Calculated properties

Ge7Sn9 (space group P3m1) by DFT-PBEsol (remark: metallic, and in good metals electrons carry most of the heat; the lattice part leaves out scattering by electrons, so may be too high) => softest optical mode frequency at q = 0 (negative if unstable) 21.44 1/cm, lattice thermal conductivity parallel to c (300 K) 8.334 W/m-K
AgCuSr2 (space group P4/mmm) by DFT-PBEsol => softest optical mode frequency at q = 0 (negative if unstable) 66.90 1/cm, ab-plane electron-phonon resistivity at 300 K 16.72 μΩ-cm, phonon contribution to the c-axis resistivity at 300 K 16.12 μΩ-cm, electron-phonon mass enhancement parameter λ 0.418, electron mean free path at 300 K 7.106 nm
AlGa4As3Sb2 (space group R3m), (10-10) in-plane biaxial strain of +2.4% by PET-OMAD-S+D3(BJ) (machine-learned potential) => softest optical mode frequency at q = 0 (negative if unstable) 33.99 1/cm
Tl3Pd2 (space group P-3m1), (10-10) in-plane biaxial strain of -2.4% by DFT-HSE06 => softest optical mode frequency at q = 0 (negative if unstable) 50.91 1/cm
VO (vanadium monoxide) (space group R-3m) by rev-vdW-DF2 => softest optical mode frequency at q = 0 (negative if unstable) 277.6 1/cm
Na2AgAsS4 (space group I-4) by r2SCAN+D3(BJ) => softest optical mode frequency at q = 0 (negative if unstable) 26.16 1/cm, mean electronic dielectric constant ε∞ 5.033, isotropically averaged refractive index n(λ → ∞) 2.243
AlFe2Mo (space group Fm-3m) by DFT-PBEsol (remark: not the ground state) => softest optical mode frequency at q = 0 (negative if unstable) 202.7 1/cm
Sn3Si7 (space group I-4m2), -1.5% biaxial strain in the (001) plane by SevenNet-0 (machine-learned potential) (remark: doubtful: it relaxed to a cell whose proportions differ from the given one's by over 8%) => softest optical mode frequency at q = 0 (negative if unstable) 37.79 1/cm
AuCu4Lu (space group F-43m) by MACE-MPA-0 (machine-learned potential) => softest optical mode frequency at q = 0 (negative if unstable) 71.07 1/cm
WC-type molybdenum mononitride, +1.2% [11-20]/[0001] shear strain by DFT-PBEsol => softest optical mode frequency at q = 0 (negative if unstable) 492.6 1/cm
InScSe2 (space group P6_3/mmc), biaxially strained by +2% in the (0001) plane, cell otherwise fixed by DFT-r2SCAN => softest optical mode frequency at q = 0 (negative if unstable) 32.18 1/cm
TiO (space group P-62m), +1.5% biaxial strain in the (0001) plane by HSE12 => softest optical mode frequency at q = 0 (negative if unstable) 261.2 1/cm